Calculated properties

| Compound | Space group | System | Method | Remark | net magnetization [μB per atom] |
|---|---|---|---|---|---|
| Fe5Al6 | Immm | - | r2SCAN | - | 0.7 |
| nickel iron oxide NiFe3O6 | #65 | -3% uniaxial strain parallel to [001] | r2SCAN | - | 0.5 |
| manganese cobalt silicide Mn2CoSi3 | #65 | +4.5% uniaxial strain parallel to [100] | OFR2 | - | 0.0 |
| CoAgRu6 | P2/m | - | MS0 | - | 0.3 |
| O5Pr2S2Zr2 | #139 | (001) in-plane biaxial strain of +3% | PBEsol | - | 0.4 |
| intermetallic Cu3Co4Ni5 | #25 | under an applied pressure of 10 GPa | PBEsol | - | 0.8 |
| Ta2CoAl4 | Cm | - | PBEsol | - | 0.0 |
| AgTlCoCl4 | I-4 | spins parallel | PBEsol | - | 0.4 |
| manganese iron magnesium nitride MnFe2MgN | #123 | - | LDA+SOC | - | 0.6 |
| intermetallic TaMnCo2 | #123 | spin spiral, turn angle 120° | BLYP | - | 0.0 |
| intermetallic WMoRuCo3 | #160 | - | r2SCAN | - | 0.9 |
| intermetallic HfFeIr6 | #225 | - | r2SCAN | not the ground state | 0.4 |